First-principles data

When Zn5HgS6 [P1] is calculated with LDA, the volume is 17.8 Å³/atom.

When a neutral Pt-on-Y antisite in Y2Pt3AlSi4 [P-4m2] (30-atom cell, from the pure elements) is calculated with PBEsol, the defect formation energy is 3.41 eV.

When Bi on the In site (Bi_In) in InCo2MnN [P2/m, #10] (1 in 6) is calculated with PBEsol (remark: not the ground state), the density of states within about 0.4 eV of the Fermi level is 0.981 states/eV per atom, the spin polarisation near the Fermi level is -21.68 %, the net spin moment of the cell is 22.41 μB and the largest spin moment on one atom is 2.256 μB.

When Zn on the Cd site (Zn_Cd) in CdY2Ge2 [P4/mbm, #127] (1 in 6) is calculated with PBEsol, the density of states within about 0.4 eV of the Fermi level is 0.320 states/eV per atom.